First-principles data

Q: What does r2SCAN+rVV10 give for potassium tetrachlorochromate(II) (Cmce)?
A: The mass per unit volume is 2.43 g/cm3, the decomposition energy ΔEd (compound minus competing phases) is 4 meV/atom and the cohesive energy of the solid is 3.50 eV/atom.

In experiments on CdSiAs2 (chalcopyrite, I-42d), the density is 5.117 g/cm³ (X-ray).
Q: What does r2SCAN+rVV10 give for CdSiAs2 (C222)?
A: The mass per unit volume is 5.10 g/cm3, the decomposition energy ΔEd (compound minus competing phases) is 29 meV/atom and the cohesive energy of the solid is 3.23 eV/atom.

Q: What does r2SCAN+U+rVV10 give for WNCl₂ (Cmcm) (NSP calculation)?
A: The mass per unit volume is 4.68 g/cm3 and the DOS at the Fermi level is 0.129 per eV per atom.

Task: estimate the r2SCAN result for BaLuCuSe3 (Cmcm).
Answer: mass per unit volume 6.71 g/cm3, decomposition energy ΔEd (compound minus competing phases) -56 meV/atom and cohesive energy of the solid 4.77 eV/atom

Task: estimate the r2SCAN+rVV10 result for Rb2Cr3S4 (Cm).
Answer: mass per unit volume 3.43 g/cm3, decomposition energy ΔEd (compound minus competing phases) 26 meV/atom and cohesive energy of the solid 3.88 eV/atom

Task: estimate the r2SCAN result for LaRhPtGeSi (P4/nmm).
Answer: mass per unit volume 9.66 g/cm3, cohesive energy of the solid 5.73 eV/atom and DOS at the Fermi level 0.578 per eV per atom

Task: estimate the r2SCAN result for Sr₆YCu₃ (P3̄m1).
Answer: mass per unit volume 3.36 g/cm3, decomposition energy ΔEd (compound minus competing phases) -8 meV/atom, cohesive energy of the solid 2.75 eV/atom and DOS at the Fermi level 0.55 per eV per atom

As measured, SrCrF4 (I-4c2) has a density of 4.07 g/cm³ (X-ray density, X-ray diffraction).
Task: estimate the r2SCAN+rVV10 result for SrCrF₄ (Cmc2₁).
Answer: mass per unit volume 4.11 g/cm3 and cohesive energy of the solid 4.98 eV/atom